DFT results

optPBE-vdW predicts that Ga8Se5S3 in P3m1 has a computed largest eigenvalue gap in the neighborhood of the Fermi level of 1.062 eV and a computed energy separation between the highest filled and lowest empty states of 1.062 eV.

revTPSS predicts that a neutral Mo interstitial in NbMo3S2Se6 in P3m1 (36-atom cell) has an average DOS within approximately ±0.4 eV of the Fermi level of 0.262 states/eV per atom.

r²SCAN+SOC predicts that Pb substituting for Sn (site 1 of 2) in LaRh4Sn6 in I-42m (1 in 18) has an average DOS within approximately ±0.4 eV of the Fermi level of 0.405 states/eV per atom.

PET-OMat-S (machine-learned potential) gives a (11-20)-oriented GaCuMn surface in P-6m2 (film thickness 10.2 Å) a surface energy per unit area of 1.35 J/m^2.

PET-OMat-S (machine-learned potential) predicts that a V_{Mg}× center (next to 3 S and 1 Se) in Cd2Mg2S3Se in Cm (relative to the pure elements, supercell of 32 atoms) has a formation enthalpy of 4.37 eV.

r²SCAN gives a neutral Sn vacancy (next to 2 Sb, 2 Se and 2 Te) in Sn4Sb2TeSe in Fmm2 (32-atom cell) an average outward displacement of the defect's nearest neighbors of 0.051 angstrom and a max. displacement of host atoms of 0.363 angstrom.

LDA predicts that a Ru_{Ir} center in PtIrCaSi2 in Cmme (substituted fraction x = 1/6) (remark: doubtful: it includes the strain energy of another functional's geometry) has an energy of substitution of 0.60 eV.

r²SCAN predicts that a (110)-oriented AlAgYLa surface in P4mm (film thickness 7.6 Å) has a computed bandgap energy of 0.00 eV.